Compound, Space group, Method, Density of states within about 0.2 eV of the Fermi energy [states/eV per atom]
LaPdAuSn2, P4/nmm, r2SCAN+SOC, 0.387